Task: estimate the r²SCAN+rVV10 result for the reaction O-H* + O-SnMe(NMe2)2* → (O)2SnMe(NMe2)* + HNMe2 (later ligand exchange; following O-H* + SnMe(NMe2)3 → O-SnMe(NMe2)2* + HNMe2; the grafted Sn is bonded to one O and one OH of the surface) on hydroxylated rutile-phase SnO2(110) bearing 4.7 terminal and 4.7 bridging OH groups per nm² (1.29 nm² simulation cell) (remark: sensitive to the slab's thickness).
Answer: Bader partial charge of the reacting oxygen atom at the transition state -1.28 e, Bader partial charge of the reacting hydrogen atom at the transition state 0.61 e, Bader partial charge of the reacting tin atom at the transition state 2.12 e and Bader partial charge of the reacting nitrogen atom at the transition state -1.19 e

Task: estimate the r²SCAN+rVV10 result for an N atom (in a molecule with no bond to the surface; bonded to 2 H and N; accepting an H bond from O; one of 2 alike) of intact adsorbed N2H4 on silicon (100) surface (2×1) whose dimers each carry one hydrogen atom and one OH group, with all the groups on the same side of the row (at a coverage of 0.85/nm²) (remark: the surface is metastable, as it has a lower form).
Answer: r(N-H) 1.02 Å, bond distance R(N–N) 1.43 Å, hydrogen-bond distance to the H of the donor O–H group 1.76 Å and height z (z = 0 at the top heavy atom of the adsorbate-free surface) 0.8 Å